copper dialuminide [No. 63] | PET-OMAD-S (machine-learned potential) (remark: without LO-TO splitting) | highest Γ-point phonon frequency: 345 1/cm
Ti2RuAl [No. 123] | DFT (PBEsol) | elastic tensor component C13: 141.7 GPa | elastic tensor component C33: 180.2 GPa | elastic tensor component C44: 76.00 GPa | directionally averaged bare plasma frequency: 3.581 eV | Drude ħω_p (ab-plane component): 3.840 eV | c-axis unscreened plasma energy: 2.998 eV